DFT results

gas-phase reaction SiF2(CH3)2 → SiF2CH2 + CH4; r2SCAN-D4//PBE0-D3(BJ) (remark: the same calculation in ωB97M-V missed its lab check on main-group barriers); enthalpy of activation at 298 K for a single step 366.6 kJ/mol
elemental silicon, Pt–H complex (Pt_Si–H_i), charge 0, Cs symmetry, local vibrational mode: the highest of 3, mainly a stretch of Pt-H; RPBE at r2SCAN's lattice; harmonic frequency calculated in the 64-atom host supercell with one k-point 1868 cm⁻¹
hydroxylated α-cristobalite SiO2(101) (single silanols, 4.9 OH/nm²), Cl atom (in Cl2Si; bonded to Si; one of 2 alike) of reacted SiCl2 (turned into Cl2HOSi (with OH from the slab, on Si)), coverage = 0.61/nm2; r2SCAN ΔSCF on r2SCAN+rVV10 geometries (remark: its lab check passed, but had no case like this; other products may be lower); Cl 2p3/2 XPS peak position on a binding-energy scale zeroed at the adsorbate-free surface's vacuum level and calibrated with one measured line 205.56 eV
the reaction IrO(Cp)* → IrO* + (Cp)* on Ir(111); rev-vdW-DF2; Ir-C bond length in the transition state (breaking bond) 2.43 Å; ν_imag of the transition state (magnitude, slab frozen) 90 cm⁻¹; Bader charge on the adsorbate in the transition state (net) -0.17 e; ZPE correction to Ea,fwd -0.03 eV
tantalum disilicide (P6222, No. 180), substitutional Pt on the Si site; RPBE + defect scattering theory (remark: not checked against measurements); average residual resistivity per at.% over crystal directions, dilute limit 59.1 μΩ cm per at.%
free-standing (101) slab of polar orthorhombic (Pca21) HfO2 with 8 cation layers, polar axis: c, cell: 1x2 (73 Å²), positive face: F⁻ added, negative face: F replaces O, 3 of each per cell; r2SCAN+rVV10 (remark: not checked against measurements); expansion (+) or contraction (−) of the 1–2 cation layer spacing relative to bulk (numbering starts at the face the polarization points toward) -8.8 %; expansion (+) or contraction (−) of the 2–3 cation layer spacing relative to bulk (numbering starts at the face the polarization points toward) 2.1 %; expansion (+) or contraction (−) of the 3–4 cation layer spacing relative to bulk (numbering starts at the face the polarization points toward) -3.8 %; expansion (+) or contraction (−) of the 4–5 cation layer spacing relative to bulk (numbering starts at the face the polarization points toward) 1.8 %; expansion (+) or contraction (−) of the 5–6 cation layer spacing relative to bulk (numbering starts at the face the polarization points toward) -1.7 %; expansion (+) or contraction (−) of the 6–7 cation layer spacing relative to bulk (numbering starts at the face the polarization points toward) 1.9 %
substitutional Al on the Ti site in the Ti3AlC(001)/m-HfO2(001)/Ti3AlC(001) metal–insulator–metal stack, electrode surface layer at interface 1, site coordination 4 Al + 1 C + 1 O, 7.5×10¹³/cm²; DFT (PBEsol) (remark: one site in one model); Bader charge of the Al atom 1.39 e
second intermediate in the aqueous cleavage of the Si-Si bond of SiH(OH)-SiH2 in the ring SiH(OH)(SiH2)3 (a cluster model of amorphous silicon) by HF2⁻, 3 further explicit waters, etchant at 1 mol/L, associative path; at this point: with the bond broken and a new group on the center; ωB97M-V/SMD//B3LYP-D4; IAO atomic charge at the Si centre 1.26 e; IAO partial charge of the leaving silicon atom -0.34 e; bond order (Wiberg) of the new Si–F linkage 0.59
oxygen vacancy in amorphous indium–zinc oxide (In:Zn atomic ratio 5:1), mean over samples, EF = Ec, versus ½O2; hybrid DFT (HSE06) (remark: a learned potential made the glass; not checked against measurements); E_form (q = +2, most stable site) 1.01 eV; E_form (q = 0, most stable site) 2.25 eV
4H-carborundum, substitutional Ga on the C site, polytype 4H, h site of the C sublattice, defect charge -1; DFT (PBEsol); minimum principal value of the onsite force-constant tensor Φii of the gallium atom 22.8 eV/Å²; on-site force constant of Ga along the intermediate principal axis 24.1 eV/Å²; on-site force constant of Ga along the stiffest direction 24.1 eV/Å²
pristine α-Al2O3(0001), surface O atom (bonded to Al, and to Mo of the adsorbate; 0.7 Å above the adsorbate-free surface's top heavy atom) beside intact adsorbed MoF6, coverage = 0.73/nm2; r2SCAN on r2SCAN+rVV10 geometries (remark: partly dissociated, with a bond stretched by over 18%; at best metastable, as a reacted form is lower; a bond of the surface opens); ground-state Bader charge of O -1.17 e
indium gallium zinc oxide (P2/m, No. 10), substitutional Sn on the In site, Ga and Zn ordered in rows, charge +1, on the In site with 6 O at 2.17 to 2.23 Å, atom: O with 1 Zn at 2.02 Å, 1 Sn at 2.08 Å and 2 In at 2.20 to 2.21 Å, 2.1 Å from the defect; DFT (r2SCAN); ground-state Bader charge of O -1.28 e; change in O Bader charge relative to the perfect crystal 0.00 e